| compound | space group | method | remark | result |
|---|---|---|---|---|
| InAl3N2As2 | #8 | MACE-MPA-0 (machine-learned potential) | doubtful: it relaxed to a cell whose proportions differ from the given one's by over 8% | Hill shear modulus 20.47 GPa; Young's modulus E in the Hill approximation 57.53 GPa; polycrystalline Poisson's ratio ν (Hill average) 0.405; estimated Vickers hardness (empirical correlation) 3.091 GPa; polycrystalline longitudinal sound velocity 5.280 km/s; vt (polycrystal) 2.107 km/s |
| Mg4S5O3 | #146 | MACE-MPA-0+D3(BJ) (machine-learned potential) | - | Hill shear modulus 31.84 GPa; Young's modulus E in the Hill approximation 83.96 GPa; highest phonon frequency at q = 0 for the cell used in the calculation 550.2 cm-1; excess enthalpy over a mechanical mixture of Pa-3 MgO2 and Pa-3 MgS2 -17.66 meV/atom; polycrystalline Poisson's ratio ν (Hill average) 0.319; polycrystalline longitudinal sound velocity 6.477 km/s |